crystal	functional	remark	shortest bond from adsorbate Al to surface Cu [Å]	shortest bond from adsorbate Al to surface Al [Å]	shortest bond from adsorbate I to surface Al [Å]	Al-Cl bond length within the adsorbate [Å]	longest Al-I bond length within the adsorbate [Å]
AlClI2 adsorbed on Al/Cu-terminated θ-CuAl2(101)	rev-vdW-DF2	some starts fell apart, so it may be short-lived	2.34	3.16	2.69	2.13	2.87